First-principles data

tetragonal Ga2CoMn5 in I-42d was studied in r2SCAN, where its max. atomic moment equals 3.63 μ_B, its magnetization equals 0.25 T, its magnitude of the spin polarization at the Fermi level equals 41 % and its ferromagnetic stabilization energy relative to the lowest competing magnetic order equals -111 meV per magnetic atom.
Within r2SCAN+U, tetragonal TcVCrO6 in P42nm is found to have a max. atomic moment of 2.34 μ_B, a magnetization of 0.76 T, a magnitude of the spin polarization at the Fermi level of 100 % and a ferromagnetic stabilization energy relative to the lowest competing magnetic order of 38 meV per magnetic atom.
Within r2SCAN+U, NiNb2O6 in Pbcn (remark: the magnetic order is undecided) is found to have a max. atomic moment of 1.70 μ_B, a magnetization of 0.23 T and a ferromagnetic stabilization energy relative to the lowest competing magnetic order of 0.0 meV per magnetic atom.
Within r2SCAN, orthorhombic PtIrV4B4 in Pmmm is found to have a max. atomic moment of 0.09 μ_B, a magnetization of 0.01 T and a magnitude of the spin polarization at the Fermi level of 0.0 %.